DFT results

1. KCmW2O8 (space group C2/c): r²SCAN shifted to the HSE06 gap refractive index (589 nm, 55° from c) 2.07, index of refraction at 589 nm along a principal axis tilted 14° from a 2.10, real part of the refractive index for E ∥ b at 589 nm 2.12
2. monoclinic NbBiO4 (space group C2/c): r²SCAN shifted to the HSE06 gap refractive index (589 nm, 23° from c) 2.09, real part of the refractive index for E ∥ b at 589 nm 2.50, index of refraction at 589 nm along a principal axis tilted 44° from a 2.51
3. triclinic C10H6F3LiN6 (space group P-1): r²SCAN+rVV10 shifted to the HSE06 gap refractive index (589 nm, 40° from c) 1.52, refractive index at 589 nm in a direction 25° from the b axis 1.71, index of refraction at 589 nm along a principal axis tilted 48° from a 1.78
4. orthorhombic KH2SI (space group Pmma): r²SCAN+rVV10 shifted to the HSE06 gap refractive index along the a axis at 589 nm 1.64, real part of the refractive index for E ∥ b at 589 nm 1.72, refractive index n in the crystallographic c direction at λ = 589 nm 1.75
5. triclinic WCrCa2O6 (space group P-1): r²SCAN+U shifted to the HSE06 gap refractive index (589 nm, 43° from c) 1.91, index of refraction at 589 nm along a principal axis tilted 11° from a 2.25, refractive index at 589 nm in a direction 35° from the b axis 2.34
6. hexagonal SmHS (space group P-6m2): r²SCAN shifted to the HSE06 gap n_o(589 nm) 2.78, refractive index n in the crystallographic c direction at λ = 589 nm 2.71
7. trigonal Ga2K2As2O7 (space group P-3m1): r²SCAN shifted to the HSE06 gap n_o(589 nm) 1.73, refractive index n in the crystallographic c direction at λ = 589 nm 1.68
8. tetragonal Au2RaF12 (space group P-4m2): r²SCAN+rVV10 shifted to the HSE06 gap n_o(589 nm) 1.73, refractive index n in the crystallographic c direction at λ = 589 nm 1.72
9. rhombohedral ZrVP3O12 (space group R3c): r²SCAN shifted to the HSE06 gap n_o(589 nm) 2.20, refractive index n in the crystallographic c direction at λ = 589 nm 2.10
10. monoclinic C12H12N2O2 (space group C2/c): r²SCAN+rVV10 shifted to the HSE06 gap index of refraction at 589 nm along a principal axis tilted 28° from a 1.72, real part of the refractive index for E ∥ b at 589 nm 2.05, refractive index (589 nm, 44° from c) 2.12
11. triclinic Lu2Ge2O7 (space group P-1): r²SCAN shifted to the HSE06 gap index of refraction at 589 nm along a principal axis tilted 34° from a 1.86, refractive index (589 nm, 37° from c) 1.89, refractive index at 589 nm in a direction 45° from the b axis 1.92
12. SrCa2PbBr8 (space group P2/m): r²SCAN shifted to the HSE06 gap with spin–orbit coupling refractive index (589 nm, 29° from c) 1.93, index of refraction at 589 nm along a principal axis tilted 29° from a 1.94, real part of the refractive index for E ∥ b at 589 nm 1.96
13. triclinic LiMn2O10S2 (space group P1): r²SCAN+U shifted to the HSE06 gap refractive index n in the crystallographic c direction at λ = 589 nm 0.92, index of refraction at 589 nm along a principal axis tilted 47° from a 1.76, refractive index at 589 nm in a direction 35° from the b axis 1.91
14. RbAlP2Se7 (space group C2): r²SCAN+rVV10 shifted to the HSE06 gap index of refraction at 589 nm for light polarized perpendicular to the ab-plane 2.50, real part of the refractive index for E ∥ b at 589 nm 2.72, refractive index along the a axis at 589 nm 2.86
15. monoclinic Cs2GeSe2S (space group C2/m): r²SCAN+rVV10 shifted to the HSE06 gap real part of the refractive index for E ∥ b at 589 nm 1.97, refractive index (589 nm, 60° from c) 2.15, index of refraction at 589 nm along a principal axis tilted 25° from a 2.18
16. trigonal TcAgCsCl6 (space group P-31c): r²SCAN+rVV10 shifted to the HSE06 gap n_o(589 nm) 1.98, refractive index n in the crystallographic c direction at λ = 589 nm 1.84
17. triclinic NiAg4TeO6 (space group P-1): r²SCAN+U shifted to the HSE06 gap refractive index (589 nm, 32° from c) 2.37, refractive index at 589 nm in a direction 42° from the b axis 2.40, index of refraction at 589 nm along a principal axis tilted 24° from a 2.42
18. tetragonal Ni4Ti3Sb4 (space group I-42m): r²SCAN shifted to the HSE06 gap n_o(589 nm) 5.29, refractive index n in the crystallographic c direction at λ = 589 nm 4.41
19. TmMoO4F (space group P21/c): r²SCAN shifted to the HSE06 gap refractive index (589 nm, 25° from c) 1.97, index of refraction at 589 nm along a principal axis tilted 49° from a 2.02, real part of the refractive index for E ∥ b at 589 nm 2.04
20. monoclinic Ga2SeS2 (space group Cc): r²SCAN shifted to the HSE06 gap index of refraction at 589 nm along a principal axis tilted 10° from a 2.51, real part of the refractive index for E ∥ b at 589 nm 2.54, refractive index approximately perpendicular to (001) at a wavelength of 589 nm 2.56
21. Li4FeZrO6 (space group C2): r²SCAN+U shifted to the HSE06 gap refractive index (589 nm, 39° from c) 0.94, real part of the refractive index for E ∥ b at 589 nm 1.56, index of refraction at 589 nm along a principal axis tilted 21° from a 2.40
22. triclinic C14H13ClO4 (space group P-1): r²SCAN+rVV10 shifted to the HSE06 gap index of refraction at 589 nm along a principal axis tilted 52° from a 1.63, index of refraction at 589 nm along a principal axis tilted 46° from a 1.77, refractive index at 589 nm in a direction 30° from the b axis 1.92
23. monoclinic C8H6Br2HgN4 (space group P21/c): r²SCAN+rVV10 shifted to the HSE06 gap real part of the refractive index for E ∥ b at 589 nm 1.86, refractive index (589 nm, 39° from c) 1.91, index of refraction at 589 nm along a principal axis tilted 43° from a 2.20
24. monoclinic ordered AgTe0.5S1.5 (space group Cc): r²SCAN shifted to the HSE06 gap refractive index approximately perpendicular to (001) at a wavelength of 589 nm 2.96, index of refraction at 589 nm along a principal axis tilted 3° from a 3.19, real part of the refractive index for E ∥ b at 589 nm 3.21
25. triclinic C16H12N2O5 (space group P-1): r²SCAN+rVV10 shifted to the HSE06 gap refractive index at 589 nm in a direction 38° from the b axis 1.80, refractive index (589 nm, 42° from c) 1.88, index of refraction at 589 nm along a principal axis tilted 27° from a 2.06
26. monoclinic PuK2O2Cl4 (space group C2/m): r²SCAN+rVV10 shifted to the HSE06 gap refractive index (589 nm, 22° from c) 1.78, index of refraction at 589 nm along a principal axis tilted 27° from a 1.82, real part of the refractive index for E ∥ b at 589 nm 1.84
27. tetragonal Tl2SbOF5 (space group I4mm): r²SCAN+rVV10 shifted to the HSE06 gap n_o(589 nm) 1.82, refractive index n in the crystallographic c direction at λ = 589 nm 1.79
28. monoclinic Sn3Sr2O8 (space group C2/m): r²SCAN shifted to the HSE06 gap refractive index n for 589 nm light polarised nearly normal to the b–c plane 1.82, refractive index (589 nm, 9° from c) 1.85, real part of the refractive index for E ∥ b at 589 nm 1.86
29. CsRb2AlS3 (space group C2/m): r²SCAN+rVV10 shifted to the HSE06 gap refractive index (589 nm, 35° from c) 1.91, real part of the refractive index for E ∥ b at 589 nm 1.94, index of refraction at 589 nm along a principal axis tilted 50° from a 1.95
30. tetragonal NiK2F5 (space group P4/mmm): r²SCAN+U shifted to the HSE06 gap n_o(589 nm) 1.53, refractive index n in the crystallographic c direction at λ = 589 nm 1.46
31. CsBaMoF6 (space group Imma): r²SCAN+U shifted to the HSE06 gap refractive index along the a axis at 589 nm 1.54, real part of the refractive index for E ∥ b at 589 nm 1.56, refractive index n in the crystallographic c direction at λ = 589 nm 1.55
32. monoclinic BiAlB2O6 (space group C2): r²SCAN shifted to the HSE06 gap with spin–orbit coupling real part of the refractive index for E ∥ b at 589 nm 1.71, refractive index (589 nm, 49° from c) 1.74, index of refraction at 589 nm along a principal axis tilted 33° from a 1.84